Calculated properties

| Crystal | Space group | System | Theory | ΔE_LDA vs. competing-phase mixture [meV atom⁻¹] |
|---|---|---|---|---|
| GdTa4C5 | R-3m | compare: mixture | LDA against the same mixture | -4 |
| TiHfPb₂O₆ | R3m, no. 160 | compare: mixture | LDA against the same mixture | 7 |
| Ti₂GaNaO₆ | Amm2, no. 38 | compare: mixture | LDA against the same mixture | 55 |
| LiMnPO4·6H2O | R3 | compare: mixture | LDA against the same mixture | 33 |
| DyLi₅S₄ | R3̄m, no. 166 | compare: mixture | LDA against the same mixture | 48 |
| PtRh₃Y₂Si₄ | Ibam, no. 72 | compare: mixture | LDA against the same mixture | 21 |
| Co₅Cu₂Li₂O₁₀ | P3̄m1, no. 164 | compare: mixture | LDA against the same mixture | 33 |
| SmGaSb2 | C2221 | compare: mixture | LDA against the same mixture | -13 |
| FeNiSi | P63/mmc | compare: mixture | LDA against the same mixture | 60 |
| SnLiF₃ | R3m, no. 160 | compare: mixture | LDA against the same mixture | 10 |
| LiCaRhCl6 | P-31c | compare: mixture | LDA against the same mixture | 40 |
| Mg2Ru5Sn3 | C2/m | compare: mixture | LDA against the same mixture | 27 |
| Ta4MoC5 | I4/m | compare: mixture | LDA against the same mixture | 60 |
| AlZr₂N MAX phase | - | compare: mixture | LDA against the same mixture | 25 |
| LaPrN2 | P3m1 | compare: mixture | LDA against the same mixture | 71 |
| NaLi₅C₃O₉ | P1, no. 1 | compare: mixture | LDA against the same mixture | 17 |
| Nb₃CN₂ | P6₃/mcm, no. 193 | compare: mixture | LDA against the same mixture | 0.0 |
| Au₂RbCs | C2/c, no. 15 | compare: mixture | LDA against the same mixture | 27 |
| MnSmB₂ | Pnma, no. 62 | compare: mixture | LDA against the same mixture | 106 |
| ThSr₂O₄ | Pbam, no. 55 | compare: mixture | LDA against the same mixture | 48 |
| CuZr₂Sb₃ | P4̄m2, no. 115 | compare: mixture | LDA against the same mixture | 68 |
| BeNdRbO₃ | P6₃/mmc, no. 194 | compare: mixture | LDA against the same mixture | 98 |
| YB₂C₂ | P4/mbm, no. 127 | compare: mixture | LDA against the same mixture | -36 |
| InCsTe₃ | P2₁/c, no. 14 | compare: mixture | LDA against the same mixture | 45 |
| OsGe₄P₄ | P1, no. 1 | compare: mixture | LDA against the same mixture | 47 |
| Ni₃V₂Si | R3̄m, no. 166 | compare: mixture | LDA against the same mixture | 59 |
| CdLi₂Cl₄ | P2₁/m, no. 11 | compare: mixture | LDA against the same mixture | 49 |
| KOH·2H₂O | P4mm, no. 99 | compare: mixture | LDA against the same mixture | 9 |
| dihafnium sulfide | P6₃/mmc, no. 194 | compare: mixture | LDA against the same mixture | 11 |
| Zn₂Ir₄CaGe₂ | I4/mmm, no. 139 | compare: mixture | LDA against the same mixture | 43 |
| CoTiB | P6̄2m, no. 189 | compare: mixture | LDA against the same mixture | -82 |
| RbMnFeS3 | C2221 | compare: mixture | LDA against the same mixture | -124 |